Compound  System  Functional  Remark  Result
CH₂CCH₂ adsorbed on Si-terminated IrSi(011) (axes b < a < c)  -  rev-vdW-DF2  -  zero-point energy change on adsorption 0.11 eV; net Bader charge on the adsorbate -1.22 e; work function change on adsorption (one adsorbate per 1.57 nm²) -0.24 eV; highest harmonic wavenumber of the adsorbate 3088 cm-1
CH₂CHCHCH₂/Rh(111)  -  rev-vdW-DF2  -  zero-point energy change on adsorption 0.04 eV; net Bader charge on the adsorbate -0.07 e; work function change on adsorption (one adsorbate per 1.01 nm²) -0.81 eV; highest harmonic wavenumber of the adsorbate 3091 cm-1
POF₃/Mo(110)  -  rev-vdW-DF2  -  zero-point energy change on adsorption -0.05 eV; net Bader charge on the adsorbate -1.30 e; work function change on adsorption (one adsorbate per 1.12 nm²) 0.32 eV; highest harmonic wavenumber of the adsorbate 842 cm-1
AlH2(acac) adsorbed on Al-terminated θ-CuAl2(001)  acac: acetylacetonate  rev-vdW-DF2  the surface itself rearranges  zero-point energy change on adsorption 0 eV; net Bader charge on the adsorbate -1.82 e; work function change on adsorption (one adsorbate per 1.46 nm²) -0.40 eV; highest harmonic wavenumber of the adsorbate 3068 cm-1
CH₃CH₂CH₂CH₃ adsorbed on the Si-terminated C54 TiSi₂(111) surface  -  rev-vdW-DF2  -  zero-point energy change on adsorption 0.01 eV; net Bader charge on the adsorbate -0.06 e; work function change on adsorption (one adsorbate per 1.36 nm²) -0.08 eV; highest harmonic wavenumber of the adsorbate 2997 cm-1
cymene adsorbed on Ru(0001)  cymene: p-cymene  rev-vdW-DF2  -  zero-point energy change on adsorption -0.1 eV; net Bader charge on the adsorbate -0.31 e; work function change on adsorption (one adsorbate per 1.59 nm²) -1.04 eV; highest harmonic wavenumber of the adsorbate 3092 cm-1
MoOCl4 adsorbed on Si-terminated tetragonal MoSi2(112)  -  rev-vdW-DF2  the surface itself rearranges  zero-point energy change on adsorption 0.01 eV; net Bader charge on the adsorbate -1.49 e; work function change on adsorption (one adsorbate per 1.24 nm²) 0.84 eV; highest harmonic wavenumber of the adsorbate 923 cm-1
PtCl₂(CO)₂ adsorbed on Si-terminated PtSi(011) (axes b < a < c)  -  rev-vdW-DF2  a pose with a barely broken bond is lower; some starts fell apart, so it may be short-lived  zero-point energy change on adsorption -0.02 eV; net Bader charge on the adsorbate -1.35 e; work function change on adsorption (one adsorbate per 1.58 nm²) 0.31 eV; highest harmonic wavenumber of the adsorbate 2069 cm-1
chd adsorbed on Ir(211)  chd: 1,3-cyclohexadiene  rev-vdW-DF2  -  zero-point energy change on adsorption 0.03 eV; net Bader charge on the adsorbate -0.03 e; work function change on adsorption (one adsorbate per 1.09 nm²) -0.94 eV; highest harmonic wavenumber of the adsorbate 3063 cm-1
CO on the mixed aluminum/nickel-terminated NiAl (110) surface  -  rev-vdW-DF2  -  zero-point energy change on adsorption 0.07 eV; net Bader charge on the adsorbate -0.26 e; work function change on adsorption (one adsorbate per 0.94 nm²) 0.10 eV; highest harmonic wavenumber of the adsorbate 1983 cm-1
SiI4 adsorbed on Si-terminated CoSi2(111)  -  rev-vdW-DF2  -  zero-point energy change on adsorption 0.01 eV; net Bader charge on the adsorbate -0.02 e; work function change on adsorption (one adsorbate per 1.12 nm²) -0.19 eV; highest harmonic wavenumber of the adsorbate 390 cm-1
CH₃I/Cu(111)  -  rev-vdW-DF2  -  zero-point energy change on adsorption 0.01 eV; net Bader charge on the adsorbate 0.11 e; work function change on adsorption (one adsorbate per 0.9 nm²) -0.96 eV; highest harmonic wavenumber of the adsorbate 3105 cm-1